According to PET-OMat-S (machine-learned potential), orthorhombic MnCoNi6 (space group Pmm2) has an E_f of -0.04 eV atom⁻¹. At the SevenNet-l3i5 (machine-learned potential) level, monoclinic HfZrN2 (space group C2/m) (C2/m-ordered) shows an E_f of -1.76 eV atom⁻¹.